DFT results

We ran LDA on Ta4SeS11 (space group Pm) (+1% biaxial strain in the (010) plane) and found that its mean density of states in a window of roughly ±0.4 eV centred on E_F is 0.196 states/eV per atom.
We ran v2-sregTM on MnAu₂Ag₆ (space group No. 2) (+1% uniaxial strain parallel to [100]) and found that its magnetic moment per atom is 0.47 Bohr magnetons per atom.
When BeMg₄Se₃Te₂ (space group No. 44) is calculated with SevenNet-l3i5 (machine-learned potential), the lowest optical-branch frequency at the BZ center (negative for an imaginary mode) is 42.40 cm^-1.
When SrHfO₃ (space group No. 63) (+1% uniaxial strain parallel to [100]) is calculated with r²SCAN, the average electron effective mass is 0.55 m_0.